According to r²SCAN, Sr2SnO4 in Cmce has a ΔHf of -2.64 eV atom⁻¹. According to r2SCAN+U, SrMnP2O7 in P2_1/c has a ΔHf of -2.80 eV atom⁻¹. At the r²SCAN level, hexagonal perovskite Ba3MgSb2O9 shows a ΔHf of -2.53 eV atom⁻¹. According to r²SCAN, Ca2SbH in Cmcm has a ΔHf of -1.05 eV atom⁻¹. According to r²SCAN, EuScGe in I4/mmm has a ΔHf of -0.75 eV atom⁻¹. At the r²SCAN level, Mn7AuN2 in P4/mmm shows a ΔHf of -0.41 eV atom⁻¹. At the r2SCAN+rVV10 level, Ag4Hg3Sn2Se9 in P1 shows a ΔHf of -0.25 eV atom⁻¹. According to HSE06, Li2Fe(CO3)2 in P21/c has a ΔHf of -1.76 eV atom⁻¹. According to r²SCAN, Pd4Au4Cd in I4/mmm has a ΔHf of -0.21 eV atom⁻¹. At the r²SCAN level, NaFe4B4 in P4_2/n shows a ΔHf of -0.06 eV atom⁻¹. At the r2SCAN+U level, Li8Mn5O10 in P1 shows a ΔHf of -2.02 eV atom⁻¹. According to r²SCAN, ordered Sc2Te2.5Se0.5 in C2/m has a ΔHf of -1.48 eV atom⁻¹.